First-principles data

compound	space group	system	functional	calculated band gap [eV]
(11-20) Li2Ba2PSb surface	P-6m2	7.0 Å film	HSE06 hybrid DFT	1.0
InAu2SbBi2	-	(11-20) surface slab, about 9 Å thick (on the ordered crystal's own axes), with Ag for the outermost In	r2SCAN meta-GGA	0.0